First-principles data

initially bare Si(100), with buckled dimers (p(2×2)), then modified (added F: 6.8 per nm²), recoil ejection of SiF from the surface, kick along the outward normal to the group SiF as a whole, which has 3 Si-Si bonds to the surface and whose Si lies 1.51 Å below the highest atom, 1.18 nm² cell at 0 K, one trajectory after a recoil of 8.498 eV by r2SCAN molecular dynamics -> greatest force pulling the SiF back 4.68 eV/Å, rise of the SiF at the greatest force 1.19 Å, angle of its flight from the normal (as the SiF comes clear) 26 degrees, kinetic energy of its lateral motion (as the SiF comes clear) 0.18 eV, kinetic energy of its rotation and vibration (as the SiF comes clear) 0.13 eV, kinetic energy of the slab (as the SiF comes clear) 0.81 eV